Computed values

With rev-vdW-DF2, we obtain for the Ta_Ni defect at a site 4.0 Å under the (111) surface of ferromagnetically ordered Ni (remark: this method missed its lab check on pure metals) a substitution energy (Ta taken from solid Ta, Ni returned to ferromagnetic solid Ni) of -0.97 eV.

Calculations on Si substituted at the W position in non-crystalline Ta₄₀W₃₅Si₂₅ (mean value over the sites sampled) with DFT (r2SCAN) (remark: not checked against measurements; a learned potential made the glass; only 2 sites gave a value) yield a substitution energy (against bulk Si and bulk W) of -0.18 eV.

Calculations on Sb in place of one Si atom 3.4 Å below the Si/Ti-terminated TiSi(210) surface (axes b < c < a) with BEEF-vdW on rescaled rev-vdW-DF2 geometries (remark: the same calculation in rev-vdW-DF2 missed its lab check on pure metals) yield a substitution energy (Sb taken from gaseous SbH3 minus 3/2 H2, Si returned to solid Si) of 0.76 eV and a segregation energy (from the like site 5.0 Å deep, negative if this site is favored) of 0.08 eV.

Calculations on Nb(110) with one top-layer Nb atom replaced by Rh with r²SCAN+rVV10 on rescaled rev-vdW-DF2 geometries (remark: the same calculation in rev-vdW-DF2 missed its lab check on pure metals) yield a substitution energy (Rh taken from solid Rh, Nb returned to solid Nb) of -1.24 eV and a segregation energy (from the like site 4.6 Å deep, negative if this site is favored) of 0.23 eV.